Calculated properties

At the r2SCAN on r2SCAN+rVV10 geometries level, a C atom (in C2H5Zn; bonded to 3 H and C) of the adsorbed product of the step O-H* + ZnEt2 → O-ZnEt* + C2H6 on OH-terminated m-HfO2(001) (7.6 bridging OH nm⁻²) (adsorbed at a surface density of 0.95 × 10¹⁴ per cm²) (remark: the product may have lower forms) shows a Bader charge of C (ground state) of 0.06 e, a Bader charge of C (with the core hole, counting its charge) of -1.06 e and an adsorbate's gain of Bader electrons with the core hole (which overstates the charge transfer) of 0.11.
According to r2SCAN on r2SCAN+rVV10 geometries, a C atom (in C6H18N3Ti; bonded to 3 H and N; 5.1 Å above the adsorbate-free surface's top heavy atom; one of 5 alike) of reacted TiCp(NMe2)3 (split into C6H18N3Ti (on Si and Ti) and C5H5 (on Ti)) on bare C54-TiSi2(001) (coverage 0.64 per nm²) (remark: the thin slab distorts; the surface is metastable, as it has a lower form; other products may be lower; the hole is probably overscreened in this small cell; a charge-transfer final state, so the main line may lie higher) has a Bader charge of C (with the core hole, counting its charge) of -0.75 e and an adsorbate's gain of Bader electrons with the core hole (which overstates the charge transfer) of 0.74.
At the r2SCAN on r2SCAN+rVV10 geometries level, a C atom (in C9H21O3Ti; bonded to 3 H and C; one of 6 alike) of the adsorbed product of the step Si-H* + Ti(OiPr)4 → Si-Ti(OiPr)3* + iPrOH on H-terminated Si0.5Ge0.5(100)-(2×1) (one H per dimer atom) (adsorbed at a surface density of 0.82 × 10¹⁴ per cm²) (remark: one random arrangement of the alloy; the product may have lower forms) shows a Bader charge of C (ground state) of 0.04 e, a Bader charge of C (with the core hole, counting its charge) of -1.11 e, an adsorbate's gain of Bader electrons with the core hole (which overstates the charge transfer) of 0.17 and a range of the initial-state C 1s shifts over the like atoms (highest less lowest) of 0.15 eV.
At the r2SCAN on r2SCAN+rVV10 geometries level, a C atom (in C3H9NOZr; bonded to 2 H, N and C) of the adsorbed product of the step (O)2Zr(NEtMe)2* + H2O → (O)2Zr(NEtMe)(OH)* + HNEtMe (earlier: Zr(NEtMe)4 binds at O-H and loses NEtMe as HNEtMe, then the grafted group loses NEtMe as HNEtMe to another O-H) on OH-terminated m-ZrO2(-111) (4.5 bridging OH nm⁻²) (adsorbed at a surface density of 0.75 × 10¹⁴ per cm²) (remark: the product may have lower forms) shows a Bader charge of C (ground state) of 0.41 e, a Bader charge of C (with the core hole, counting its charge) of -0.71 e and an adsorbate's gain of Bader electrons with the core hole (which overstates the charge transfer) of 0.17.
At the r2SCAN on r2SCAN+rVV10 geometries level, a C atom (bonded to 2 H, N and C; one of 2 alike) of intact adsorbed SiH3(NEt2) on (2×2)-O/Ru(0001) (0.25 ML, hcp hollow) (adsorbed at a surface density of 0.99 × 10¹⁴ per cm²) (remark: at best metastable, as a reacted form is lower) shows a Bader charge of C (ground state) of 0.40 e.
At the r2SCAN on r2SCAN+rVV10 geometries level, a C atom (bonded to 3 H and Al, and to W of the surface) of intact adsorbed AlMe2Cl on W(110) (clean surface) (adsorbed at a surface density of 0.88 × 10¹⁴ per cm²) (remark: at best metastable, as a reacted form is lower) shows a Bader charge of C (ground state) of -0.80 e, a Bader charge of C (with the core hole, counting its charge) of -1.42 e and an adsorbate's gain of Bader electrons with the core hole (which overstates the charge transfer) of 0.75.
At the r2SCAN on r2SCAN+rVV10 geometries level, a C atom (bonded to H, 2 C and Hf, and to Mo of the surface) of intact adsorbed Hf(MeCp)2Me(OMe) on Mo(110) (clean surface) (adsorbed at a surface density of 0.65 × 10¹⁴ per cm²) (remark: partly dissociated, with a bond stretched by over 18%; at best metastable, as a reacted form is lower) shows a Bader charge of C (ground state) of -0.38 e, a Bader charge of C (with the core hole, counting its charge) of -1.29 e and an adsorbate's gain of Bader electrons with the core hole (which overstates the charge transfer) of 0.71.
At the DFT (r2SCAN) level, a titanium–magnesium defect pair (Ti_Si–Mg_Si) in 4H-CSi (4H, q = -2, Si site (4 × C at 1.88–1.89 Å)) shows a Bader charge of C (one atom 1.3 Å from the defect's centre) of -2.40 e, a Bader charge of C (mean over 2 atoms 2.5 Å from the defect's centre) of -2.56 e, a Bader charge of C (mean over 2 atoms 2.6 Å from the defect's centre) of -2.76 e, a Bader charge of Si (mean over 2 atoms 2.7 Å from the defect's centre) of 2.75 e, a Bader charge of C (one atom 3.4 Å from the defect's centre) of -2.55 e and a Bader charge of Si (one atom 3.4 Å from the defect's centre) of 2.74 e.